Computed values

amorphous oxide with a metal composition of In:Ga:Zn = 1:3:6, Zn atom (bonded to 4 O; 3.43 Å from the defect) at an O vacancy holding two H (charge 0; as two H on metals; the missing O was bonded to 1 Ga and 3 Zn; nearest metals Ga at 1.6 Å, Zn at 2.1 Å, Zn at 2.2 Å, Zn at 2.7 Å and Zn at 3.4 Å) / r²SCAN (remark: not checked against measurements; a learned potential made the glass; with the core hole its sign may differ) / initial-state Zn 1s core-level binding energy shift relative to the Zn average in the defect-free film: -0.18 eV / Zn 1s BE shift (initial state only, same atom, defective minus pristine): 0.05 eV
amorphous oxide with a metal composition of In:Ga:Zn = 1:1:2, Zn atom (bonded to 4 O; 4.00 Å from the defect) at an O vacancy holding two H (charge 0; as two H on metals; the missing O was bonded to 1 Ga and 2 Zn; nearest metals Ga at 1.9 Å, Zn at 1.9 Å, Zn at 2.1 Å, Zn at 3.1 Å and Ga at 3.3 Å) / r²SCAN (remark: not checked against measurements; a learned potential made the glass; with the core hole its sign may differ) / initial-state Zn 1s core-level binding energy shift relative to the Zn average in the defect-free film: 0.20 eV / Zn 1s BE shift (initial state only, same atom, defective minus pristine): -0.01 eV
amorphous Ga-Zn oxide (Ga:Zn = 1:5), Zn atom (bonded to 4 O; 3.90 Å from the defect) at an O vacancy (charge +2; the missing O was bonded to 4 Zn; nearest metals Zn at 2.1 Å, Zn at 2.6 Å, Zn at 2.7 Å, Zn at 2.8 Å and Zn at 3.4 Å) / r²SCAN (remark: not checked against measurements; a learned potential made the glass; without the cell's charged background, about 0.2 eV higher per unit of positive charge; with the core hole its sign may differ) / initial-state Zn 1s core-level binding energy shift relative to the Zn average in the defect-free film: -0.25 eV / Zn 1s BE shift (initial state only, same atom, defective minus pristine): -0.23 eV
amorphous oxide of In and Zn in the atomic ratio 2:1, Zn atom (bonded to 4 O; 2.28 Å from the defect) at an O vacancy with one H 2.7 Å away (charge -1; as H on metal; the missing O was bonded to 3 In and 1 Zn; the metals nearest to the vacant site are In at 1.5 Å, In at 2.1 Å, Zn at 2.2 Å, In at 2.4 Å and In at 3.7 Å) / r²SCAN (remark: not checked against measurements; a learned potential made the glass; it may ionize in a larger cell; metals trap two of the electrons, and in HSE06 such forms are almost never as stable as charge +1; without the cell's charged background, about 0.2 eV higher per unit of positive charge; with the core hole its sign may differ) / initial-state Zn 1s core-level binding energy shift relative to the Zn average in the defect-free film: -0.07 eV / Zn 1s BE shift (initial state only, same atom, defective minus pristine): -0.15 eV
amorphous oxide with a metal composition of In:Ga:Zn = 2:1:3, Zn atom (bonded to 3 O; to 4 O without the defect; 3.46 Å from the defect) at an O vacancy holding two H (charge +2; as one H on metal and a hydroxyl; the missing O was bonded to 2 In and 2 Zn; nearest metals In at 2.1 Å, In at 2.2 Å, Zn at 2.6 Å, Zn at 3.1 Å and Zn at 3.2 Å) / r²SCAN (remark: not checked against measurements; a learned potential made the glass; without the cell's charged background, about 0.2 eV higher per unit of positive charge; with the core hole its sign may differ) / initial-state Zn 1s core-level binding energy shift relative to the Zn average in the defect-free film: 0.95 eV / Zn 1s BE shift (initial state only, same atom, defective minus pristine): 0.09 eV
amorphous oxide of Ga and Zn in the atomic ratio 1:2, Zn atom (bonded to 4 O; 3.97 Å from the defect) at interstitial H (charge -1; as H on metal; nearest metals Ga at 1.5 Å, Ga at 2.6 Å, Zn at 2.9 Å, Zn at 3.0 Å and Ga at 3.1 Å) / r²SCAN (remark: not checked against measurements; a learned potential made the glass; usually not the lowest form at this charge; includes a lasting rearrangement of the glass; without the cell's charged background, about 0.2 eV higher per unit of positive charge; with the core hole its sign may differ) / initial-state Zn 1s core-level binding energy shift relative to the Zn average in the defect-free film: -0.15 eV / Zn 1s BE shift (initial state only, same atom, defective minus pristine): 0.01 eV
amorphous oxide with a metal composition of In:Ga:Zn = 3:1:1, Zn atom (bonded to 4 O; 2.70 Å from the defect) at interstitial H (charge -1; as H on metal; nearest metals In at 1.9 Å, In at 2.0 Å, Zn at 2.7 Å, Ga at 2.9 Å and In at 3.4 Å) / r²SCAN (remark: not checked against measurements; a learned potential made the glass; usually not the lowest form at this charge; without the cell's charged background, about 0.2 eV higher per unit of positive charge; with the core hole its sign may differ) / initial-state Zn 1s core-level binding energy shift relative to the Zn average in the defect-free film: -0.42 eV / Zn 1s BE shift (initial state only, same atom, defective minus pristine): 0.06 eV